silver iron oxide (AgFeO2) (No. 63), +3% uniaxial strain parallel to [100] | HSE03 | net moment 0.0 μB/atom
CrAlO2Cl2 (No. 25), +1.5% uniaxial strain parallel to [010] | PBE | net moment 0.5 μB/atom
ZrCo2Sn (No. 225), using the TiCo2Sn cell parameters | LDA (VWN) (remark: doubtful: the smearing may have much effect on the result) | net moment 0.3 μB/atom; vs lab value: unstrained ZrCo2Sn (Fm-3m): saturation moment per atom = 0.378 μB (at 4.2 or 5 K)
Mg4V6O13 (No. 5) | PBE+U | net moment 0.0 μB/atom
VNb2TaO8 (No. 6), [010], [100] shear strain component = +2.25% | PBEsol | net moment 0.2 μB/atom
Mn3InN (No. 221) | PBEsol | net moment 0.7 μB/atom; vs lab value: saturation moment per atom = 0.618 μB (perovskite, ferromagnetic, per Mn atom)
K2CoMnF7 (No. 74) | PBE+U | net moment 0.1 μB/atom
Mg2VFe3O8 (C2/m) | r2SCAN | net moment 0.2 μB/atom
Bi2RuAlO6 (No. 123), under an applied pressure of 8 GPa | r2SCAN | net moment 0.1 μB/atom
MnOsCoNi5 (No. 25) | r2SCAN | net moment 1.2 μB/atom
VFeIrGe (F-43m) | SCAN (remark: not the ground state) | net moment 0.5 μB/atom
MnCoNi2 (No. 47), +1.5% [010] uniaxial strain, lateral dimensions fixed | LDA | net moment 1.4 μB/atom
calcite-type nickel(II) carbonate, under biaxial strain of +1% in the (0001) plane, other dimensions fixed | PBEsol | net moment 0.0 μB/atom
InCr2FeO4Br4, 2D form | PBE (remark: not the ground state) | net moment 0.9 μB/atom
TiPtTe4 (No. 10), under an applied pressure of 6 GPa | LDA | net moment 0.0 μB/atom
Li2HgV3O8 (No. 2) | r2SCAN | net moment 0.2 μB/atom